DFT results

compound, symmetry, system, theory, remark, result
α-quartz SiO2, P3221, "C on O's site next to interstitial Cu, charge 0, spin 1/2, about C1 symmetry, nucleus: O with 2 Si at 1.60 to 1.65 Å, 2.79 Å from the atom with the most spin", r2SCAN on HSE06 geometries, in a test radical the isotropic part was over 25% off the all-electron value, isotropic ¹⁷O hyperfine coupling a -8.58 MHz; axial ¹⁷O hyperfine coupling b (A∥ = a + 2b) -2.16 MHz
amorphous InGaZnO4, -, "Zn atom (bonded to 4 O; to 5 O without the defect; 2.58 Å from the defect) at an O vacancy (charge 0; the missing O was bonded to 1 In and 3 Zn; nearest metals In at 1.6 Å, Zn at 1.8 Å, Zn at 2.2 Å, Zn at 2.6 Å and In at 3.2 Å)", LAK on r2SCAN geometries, such values missed their lab check; a learned potential made the glass, quadrupole coupling C_Q of ⁶⁷Zn -26.2 MHz
isolated system of one neutral potassium atom and one neutral lanthanum atom, -, "lowest potential curve found, separated-atom asymptote set to zero", scalar-relativistic ωB97M-V, not checked against measurements, interaction energy (1.2 Å apart) 85.19 eV; interaction energy (1.3 Å apart) 60.34 eV; interaction energy (1.4 Å apart) 43.24 eV; interaction energy (1.5 Å apart) 31.09 eV; interaction energy (1.6 Å apart) 22.56 eV; interaction energy (1.8 Å apart) 11.92 eV
4H-silicon carbide, -, "Cd_C defect, Wyckoff 2b site, 4-fold coordinated by Si, mean neighbour distance 1.88 Å", DD-RSH-CAM, -, transition level above valence band (+4/+3) 0.65 eV; transition level below conduction band (+4/+3) 2.69 eV; transition level above valence band (+3/+2) 1.19 eV; transition level below conduction band (+3/+2) 2.15 eV; transition level above valence band (+2/+1) 1.59 eV; transition level below conduction band (+2/+1) 1.75 eV